orthorhombic Ti2NbHfSi4 [Pmmm]
functional: DFT-r2SCAN
enthalpy of formation: -0.45 eV/atom

trigonal SiP4Se7 [P-3m1]
functional: r²SCAN+rVV10
remark: doubtful: the gap is so narrow that the bands may be crossed or inverted
theoretical band-gap energy: 0.07 eV

Ge2SeTe, 2D slab, +1.5% biaxial strain in its plane
functional: GW (G₀W₀@r²SCAN)
theoretical band-gap energy: 1.21 eV

orthorhombic SO2 [Aea2], at 2 GPa
functional: PBEsol+D3
harmonic average of the effective mass of holes over crystal directions: 1.450 mₑ

trigonal Pb2ZnO3 [P-3m1]
functional: DFT-PBEsol
theoretical band-gap energy: 0.00 eV

InAl3NSb3 [Pmm2]
functional: DFT-PBEsol
remark: doubtful: the cells may differ in a second way, such as a distortion that only some of them made, so their differences needn't come from the stated change
K0: 63 GPa

hexagonal Zr2FeSi3 [P63/mmc]
functional: DFT-PBEsol
average volume per atom: 14.3 Å3/atom

monoclinic Li5AgO4 [C2/m]
functional: TM
CBM effective mass: 0.97 mₑ

trigonal Au3Ag4Cu2Sn3 [P3m1]
functional: DFT-r2SCAN
enthalpy of formation: 0.15 eV/atom

Ba3Bi2P4 [C2/c]
functional: HLE16
theoretical smallest valence-to-conduction band gap at the same k-point: 1.175 eV

tetragonal Ag2Bi2ZrO4Se2 [I4/mmm], +1.5% biaxial strain in the (001) plane
functional: DFT-r2SCAN
strong-absorption onset (α = 10 μm⁻¹): 1.903 eV
reflectance at 589 nm: 34.81 %
real refractive index (589 nm): 3.624
real refractive index (193 nm): 1.876
optical constant k at λ = 193 nm: 1.867

tetragonal FePd5 [P4/mmm]
functional: DFT-PBEsol
calculated density: 11.51 g/cm^3
mean nearest-neighbour (NN) spacing: 2.658 Å
cell length a: 2.709 Å
length of lattice vector c: 11.55 Å
mean bond length between the Pd site and its 12 nearest neighbours: 2.729 Å

triclinic C14H14Cl2N2OZn [P-1], at 1 GPa
functional: r²SCAN+D3(BJ)
theoretical smallest valence-to-conduction band gap at the same k-point: 2.008 eV

hexagonal WRuCo [P63/mmc]
functional: r²SCAN-L
average volume per atom: 13.3 Å3/atom

trigonal AuCu5Sn6 [P-3m1]
functional: DFT (LDA)
enthalpy of formation: -0.11 eV/atom

hexagonal TiW2CrN4 [P-6m2]
functional: DFT-PBEsol
remark: doubtful
spin polarization around the Fermi energy: 27.18 %
maximum local spin moment: 0.705 μB